DFT results

[r2SCAN+rVV10] a free-standing (100) film of 6 cation layers cut from polar orthorhombic (Pca21) HfO2, polar axis c, 1×2 cell, bare, doped with 1 Nb for Hf and 1 N for O per 51 Å² cell, dopants in the outermost cation layer (remark: not checked against measurements; the doped film is only metastable; the k-mesh can miss a band edge): vacuum level on the side nearer the dopants minus the valence band edge energy = 7.39 eV, ionization potential on the side away from the dopants = 7.67 eV, EA (surface nearest the dopants) = 3.72 eV, electron affinity (EA) at the face farther from the dopants = 4.00 eV, calculated band gap (counting any surface states) = 3.7 eV
[one-shot HSE06 on r2SCAN+rVV10 orbitals and geometries] freestanding (010)-oriented HfO2 thin film 6 cation layers thick, cut from the ferroelectric orthorhombic Pca2_1 phase, polar axis c, 2×1 cell, bare, doped with 2 Y for Hf and 1 O vacancy per 53 Å² cell, dopants in the second cation layer at the face with the higher vacuum level before doping (remark: not checked against measurements; the k-mesh can miss a band edge): surface ionization energy, face with the higher undoped-film vacuum level = 8.46 eV, surface ionization energy, face with the lower undoped-film vacuum level = 8.93 eV, χ at the face whose vacuum level was higher before doping = 2.88 eV, electron affinity on the side that had the lower vacuum level in the undoped film = 3.34 eV, calculated band gap (counting any surface states) = 5.6 eV
[one-shot HSE06 on r2SCAN+rVV10 orbitals and geometries] a free-standing (11-20) film of 7 cation layers cut from hexagonal (P-3m1) La2O3, indexed on a 3.9 × 3.9 × 6.1 Å cell, bare (remark: not checked against measurements; the k-mesh can miss a band edge): IP (average of both sides) = 4.79 eV, E_vac − E_CBM averaged over both faces = 0.85 eV, calculated band gap (counting any surface states) = 3.9 eV
[r2SCAN+rVV10] freestanding ZrO2 membrane with (001) faces and 6 cation layers, derived from the antipolar orthorhombic Pbca polymorph, indexing cell: 10.1 × 5.3 × 5.1 Å, surfaces: bare, defects per 53 Å² cell: 2 Gd_Zr and 1 V_O, dopant position: second cation layer (remark: not checked against measurements; the k-mesh can miss a band edge; 4f levels left out): vacuum level on the side nearer the dopants minus the valence band edge energy = 7.81 eV, ionization potential on the side away from the dopants = 6.70 eV, EA (surface nearest the dopants) = 4.22 eV, electron affinity (EA) at the face farther from the dopants = 3.12 eV, calculated band gap (counting any surface states) = 3.6 eV
[one-shot HSE06 on r2SCAN+rVV10 orbitals and geometries] a free-standing (110) film of 4 cation layers cut from rutile (P42/mnm) GeO2, 2×1 cell, with 2 HF taken up on each face per 36 Å² cell (remark: this method missed its lab check; sensitive to the arrangement of H; the k-mesh can miss a band edge): ionisation energy I from bulk E_v (mean of top and bottom faces) = 9.05 eV
[one-shot HSE06 on r2SCAN+rVV10 orbitals and geometries] freestanding SnO2 thin film with (100) surfaces and 2 cation layers derived from the orthorhombic α-PbO2-type structure (Pbcn), Miller indices referred to a 4.7 × 5.7 × 5.2 Å cell, clean surface (remark: this method missed its lab check; the k-mesh can miss a band edge): ionisation energy I from bulk E_v (mean of top and bottom faces) = 9.62 eV
[r2SCAN+rVV10] freestanding (001)-oriented ZrO2 thin film 6 cation layers thick, cut from the ferroelectric orthorhombic Pca2_1 phase, polar axis c, 1×2 cell, 2 OH⁻ on the positive face and 2 H⁺ on the negative face, co-doped with 1 Nb for Zr and 1 N for O per 53 Å² cell, dopants in the outermost cation layer at the negative face (remark: not checked against measurements; sensitive to the arrangement of H; the k-mesh can miss a band edge): IE (positive polar face) = 6.82 eV, IP on the negative side of the polarization = 6.98 eV, electron affinity of the positive polar surface = 2.85 eV, electron affinity χ of the negatively poled surface = 3.00 eV, calculated band gap (counting any surface states) = 4.0 eV
[one-shot HSE06 on r2SCAN+rVV10 orbitals and geometries] freestanding (010)-oriented ZrO2 thin film 6 cation layers thick, cut from the ferroelectric orthorhombic Pca2_1 phase, polar axis ∥ c, uncapped, 2×1 cell, Zr-site Al doping in the surface cation plane, 2 Al and 1 O vacancy per 54 Å² (remark: not checked against measurements; the k-mesh can miss a band edge): vacuum level on the side nearer the dopants minus the valence band edge energy = 8.22 eV, ionization potential on the side away from the dopants = 8.78 eV, EA (surface nearest the dopants) = 2.94 eV, electron affinity (EA) at the face farther from the dopants = 3.50 eV, calculated band gap (counting any surface states) = 5.3 eV
[r2SCAN+rVV10] a free-standing (111) film of 6 cation layers cut from cubic (fluorite, Fm-3m) CeO2, 1×2 cell, bare (remark: the same calculation in HSE06 missed its lab check; the k-mesh can miss a band edge): ionisation energy I from bulk E_v (mean of top and bottom faces) = 6.68 eV
[one-shot HSE06 on r2SCAN+rVV10 orbitals and geometries] free-standing GeO2(110) thin film (rutile, P42/mnm, 6 cation layers), p(2×1), clean surfaces, 2 substitutional Sc at Ge sites with 1 O vacancy per 36 Å² cell, dopants in the middle of the film (remark: not checked against measurements; the k-mesh can miss a band edge): ionization potential (IP) at the face with the higher vacuum level = 9.01 eV, E_vac − E_VBM at the surface with the lower E_vac = 8.30 eV, EA (higher-vacuum-level surface) = 6.50 eV, EA (lower-vacuum-level face) = 5.79 eV, calculated band gap (counting any surface states) = 2.5 eV
[one-shot HSE06 on r2SCAN+rVV10 orbitals and geometries] freestanding (100)-oriented ZrO2 thin film 6 cation layers thick, cut from the ferroelectric orthorhombic Pca2_1 phase, polarization axis c, 1×2 in-plane supercell, no surface passivation, 2 Zr replaced by Sm plus 1 O vacancy per 51 Å², substitution one cation layer below the outermost (remark: not checked against measurements; the k-mesh can miss a band edge; 4f levels left out): vacuum level on the side nearer the dopants minus the valence band edge energy = 7.91 eV, ionization potential on the side away from the dopants = 8.34 eV, EA (surface nearest the dopants) = 2.91 eV, electron affinity (EA) at the face farther from the dopants = 3.35 eV, calculated band gap (counting any surface states) = 5.0 eV
[r2SCAN+rVV10] free-standing TiO2(110) thin film (rutile, P42/mnm, 6 cation layers), unpassivated slab, 2×1 in-plane supercell, 1 Si in place of Ti per 38 Å², dopants in the second cation plane (remark: not checked against measurements; the k-mesh can miss a band edge): vacuum level on the side nearer the dopants minus the valence band edge energy = 7.60 eV, ionization potential on the side away from the dopants = 7.50 eV, EA (surface nearest the dopants) = 5.37 eV, electron affinity (EA) at the face farther from the dopants = 5.26 eV, calculated band gap (counting any surface states) = 2.2 eV
[one-shot HSE06 on r2SCAN+rVV10 orbitals and geometries] a free-standing (001) film of 6 cation layers cut from polar orthorhombic (Pca21) HfO2, polar axis c, 1×2 cell, with 2 × (OH⁻ added on the positive face and H⁺ added on the negative face), doped with 2 N for O and 1 O vacancy per 52 Å² cell, dopants in the outermost cation layer at the polarization's negative face (remark: not checked against measurements; sensitive to the arrangement of H; the k-mesh can miss a band edge): IE (positive polar face) = 7.20 eV, IP on the negative side of the polarization = 7.30 eV, electron affinity of the positive polar surface = 2.24 eV, electron affinity χ of the negatively poled surface = 2.35 eV, calculated band gap (counting any surface states) = 5.0 eV
[r2SCAN+rVV10] freestanding (100)-oriented Hf0.5Zr0.5O2 thin film 6 cation layers thick, cut from the ferroelectric orthorhombic Pca2_1 phase, polar axis c, Hf and Zr in alternate planes, 1×2 cell, bare, doped with 1 Ce for Hf per 51 Å² cell, dopants in the middle layers (remark: not checked against measurements; the k-mesh can miss a band edge): surface ionization energy, face with the higher undoped-film vacuum level = 7.58 eV, surface ionization energy, face with the lower undoped-film vacuum level = 7.34 eV, χ at the face whose vacuum level was higher before doping = 5.72 eV, electron affinity on the side that had the lower vacuum level in the undoped film = 5.48 eV, calculated band gap (counting any surface states) = 1.9 eV
[r2SCAN+rVV10] free-standing (101) slab of tetragonal (P42/nmc) Hf0.5Zr0.5O2 with 5 cation layers, indexing cell: 3.6 × 3.6 × 5.2 Å, cation order: alternating Hf/Zr planes, NH3 coverage: 3 per 45 Å² cell on each face (remark: the same calculation in HSE06 missed its lab check; it may have no barrier to the lower form; sensitive to the arrangement of H; only metastable; the k-mesh can miss a band edge): E_vac − E_VBM(bulk) on the side with the higher vacuum level = 5.22 eV
[r2SCAN+rVV10] freestanding (111)-oriented monoclinic ZrO2 (P21/c) thin film with a thickness of 6 cation layers, bare film, 1 Zr replaced by Ti per 49 Å², dopants in the central layers (remark: not checked against measurements; the k-mesh can miss a band edge): ionization potential (IP) at the face with the higher vacuum level = 7.11 eV, E_vac − E_VBM at the surface with the lower E_vac = 6.91 eV, EA (higher-vacuum-level surface) = 3.86 eV, EA (lower-vacuum-level face) = 3.66 eV, calculated band gap (counting any surface states) = 3.3 eV